First-principles data

Q: What does DFT-r2SCAN give for orthorhombic Pd2Y3Si3 in Cmcm, No. 63?
A: The crystallographic density D_x is 5.96 g/cc, the energy relative to the most stable decomposition products is 4 meV atom⁻¹, the cohesive energy (E_coh) is 5.33 eV/atom and the total DOS at the Fermi energy is 0.30 per eV per atom.

Q: What does DFT-PBEsol give for MgAuIn in F-43m (wavelength: 633, thickness: 10)?
A: The lowest plasma energy E_p over electric-field directions is 7.54 eV, the transparency bandwidth above the lowest plasmon energy is 0.00 eV, the reflectivity R(λ = 633 nm) is 85 %, the negative of the ratio of the real to the imaginary part of the permittivity at 633 nm is 2.90, the lightness L* is 88 and the a* (redness/greenness) is 6.

Task: estimate the r2SCAN+rVV10 result for CuSe2Cl in P21/c.
Answer: cell volume per atom 23.3 Å³ per atom

Task: estimate the DFT-r2SCAN result for monoclinic WVCsO6 in C2, No. 5.
Answer: calculated direct band gap 2.69 eV

Task: estimate the DFT-PBEsol result for Zn2(NH2)F3 in Cm.
Answer: calculated direct band gap 3.28 eV

Q: What does r2SCAN+rVV10, for the best-conducting or the mean polarisation give for KBaBi2O6 in I-42m?
A: The photon energy at which the interband ε_2 reaches 1 for the best-conducting or the mean polarization is 2.03 eV and the energy ħω_pl of the lowest plasma resonance (highest-conductivity or mean polarisation) is 1.63 eV.

Task: estimate the DFT-r2SCAN result for orthorhombic RuYSi in Pnma, No. 62.
Answer: ΔE_f -0.87 eV/atom

Task: estimate the DFT-r2SCAN result for defect chalcopyrite Ga2ZnS4.
Answer: ΔE_f -0.89 eV/atom

Task: estimate the r2SCAN+rVV10 result for tetragonal AlLiNa2F6 in I4122, No. 98.
Answer: crystallographic density D_x 2.82 g/cc and cohesive energy (E_coh) 4.73 eV/atom

Q: What does DFT-r2SCAN give for LiCa2NF2 in Immm?
A: The magnetic moment per atom is 0.00 μ_B/atom.

Task: estimate the DFT-r2SCAN result for tetragonal ZnSrSbAs in P4/nmm, No. 129.
Answer: integrated solar absorptance A_sol of an optically flat surface 52 %, negative of the ratio of the real to the imaginary part of the permittivity at 555 nm 0.00, reflectivity R(λ = 555 nm) 25 %, daylight transmittance at a film thickness of 10 nm 61 %, polarised reflectance contrast ΔR at 555 nm 12 points and principal plasma energy ratio ħω_p,mid/ħω_p,max 1

Q: What does r2SCAN+rVV10 give for cubic MnK2Cl6 in Fm-3m, No. 225?
A: The magnetic moment per atom is 0.00 μ_B/atom.

Q: What does r2SCAN+U give for rhombohedral NiYO3 in R-3, No. 148?
A: The ΔE_f is -2.46 eV/atom.

Task: estimate the DFT-r2SCAN result for rhombohedral Ti4RhN3 in R-3m, No. 166.
Answer: magnetic moment per atom 0.00 μ_B/atom

Task: estimate the r2SCAN with spin-orbit coupling, by independent particles and with the shift to HSE06's gap, at long wavelengths result for rhombohedral ZrHfO2Se2 in R3, No. 146 (gap: HSE06, wavelength: 589, thickness: 500).
Answer: index of refraction n(λ → ∞) at the independent-particle level with spin-orbit effects 2.72 and static birefringence Δn (IPA, with SOC) 0.000

Q: What does DD-r2SCANH with spin-orbit coupling give for monoclinic Al2GaLi3O6 in C2/m, No. 12?
A: The calculated bandgap energy is 9.19 eV.

Task: estimate the DFT-r2SCAN result for cubic Zn7W in Fm-3m, No. 225.
Answer: ΔE_f 0.06 eV/atom

Q: What does DFT-r2SCAN give for trigonal Li5NCl2 in P-3m1, No. 164?
A: The ΔE_f is -1.26 eV/atom.

Task: estimate the DFT-r2SCAN result for RaAg2Tl in Pmma.
Answer: cell volume per atom 29.1 Å³ per atom

Task: estimate the DFT-HSE06 result for orthorhombic PtK2P2 in Cmcm, No. 63.
Answer: calculated bandgap energy 1.31 eV

Task: estimate the DFT-r2SCAN result for orthorhombic RbSbClF5 in Cmcm, No. 63.
Answer: crystallographic density D_x 3.53 g/cc, energy relative to the most stable decomposition products 10 meV atom⁻¹ and cohesive energy (E_coh) 3.65 eV/atom

Task: estimate the r2SCAN, from the optical spectrum result for cubic AuIrSc2 in Fm-3m, No. 225.
Answer: intraband plasma frequency 6.02 eV

Task: estimate the GW (G₀W₀@r2SCAN) result for spinel In2MgSe4 (start: r²SCAN).
Answer: calculated bandgap energy 2.08 eV

Q: What does DFT-r2SCAN give for orthorhombic ZnCu2GeTe4 in Pmm2, No. 25 (temperature: 600, doping: 20)?
A: The n-type conductivity mass at 600 K and a doping level of 10²⁰ cm⁻³ is 0.39 m_0, the n-type Fermi surface complexity factor N_v*K* at 10²⁰ cm⁻³ and 600 K is 2.6, the inertial (conductivity) effective mass at 600 K with 10²⁰ holes/cm³ is 0.60 m_0, the N_v*K* for holes (p = 10²⁰ cm⁻³, T = 600 K) is 1.4 and the two-signed thermopower at 600 K is 19 μV/K.

Task: estimate the DFT-r2SCAN result for Sc2SnB2 in R-3m.
Answer: cell volume per atom 15.1 Å³ per atom

Task: estimate the DFT-r2SCAN result for La2MgZrO6 in P21/c.
Answer: calculated bandgap energy 4.04 eV

Q: What does a learned potential, Reuss's bound at 300 K, on a structure that the potential relaxed and DFT didn't give for hexagonal Sn3AlNb2Zr3 in P63/mcm, No. 193?
A: The Reuss-averaged bulk modulus B_R at 300 K (ML potential) is 129.7 GPa.

Task: estimate the DFT-r2SCAN result for orthorhombic SnTl2 in Cmcm, No. 63.
Answer: ΔE_f 0.09 eV/atom

Q: What does DFT-r2SCAN give for Zr3V2Si3C in P63/mcm?
A: The site magnetic moment (max.) is 1.10 μ_B, the saturation magnetization is 0.00 T, the absolute DOS spin polarization at E_F is 0.0 % and the energy gain of the FM state over the most stable alternative spin configuration is -18 meV per magnetic atom.

Task: estimate the DFT-r2SCAN result for orthorhombic GaKO2 in Ima2, No. 46.
Answer: r2SCAN high-frequency relative permittivity 2.93

Q: What does an independent-particle absorption spectrum (r2SCAN+rVV10, shifted to G0W0's gap) give for cubic Sn2Cs2S5 in P-43m, No. 215 (gap: G0W0, wavelength: 589, thickness: 500)?
A: The calculated blueshift of the optical absorption onset from the electronic band gap is 0.19 eV, the refractive index at 589 nm is 1.93 and the double refraction for 589 nm light is 0.000.

Task: estimate the DFT-r2SCAN result for monoclinic ZnNa2GeO4 in Pc, No. 7.
Answer: r2SCAN high-frequency relative permittivity 2.88